Calculated properties

Crystal  Symmetry  Functional  Remark  Maximum on-site magnetic moment [μ_B]  Volume magnetization μ_0M [T]
Ba3 Cr1 Nb32 O56  No. 6  r2SCAN  the magnetic order is undecided  2.99  0.04